DFT results

* (111) surface of TiN with a full oxygen overlayer where the next nitrogen layer would lie and hydrogen on every third oxygen atom, O atom (bonded to Ti of the surface) of reacted N2O (split into N2 (with no bond to the surface) and O (on Ti)), θ = 1.08 nm⁻²: r2SCAN+rVV10 (remark: an idealized termination; other products may be lower) interatomic distance of the O-Ti bond (adsorbate to substrate) 1.63 angstrom, height h above the top non-H atom of the adsorbate-free slab 2.3 angstrom
* hydroxylated anatase TiO2(001) at a terminal OH coverage of 4.7 nm⁻², surface O atom (bonded to Ti; accepting an H bond from N, accepting 2 H bonds from O; 0.2 Å below the adsorbate-free surface's top heavy atom) beside reacted NH3 (turned into NH4 (with H from the slab, with no bond to the surface)), θ = 0.78 nm⁻²: r2SCAN+rVV10 (remark: the real surface's full reconstruction is left out; other products may be lower) d_O-Ti 1.72 angstrom, shortest H···acceptor distance among hydrogen bonds accepted from O 1.57 angstrom, H-to-acceptor distance in the hydrogen bond received from nitrogen 1.60 angstrom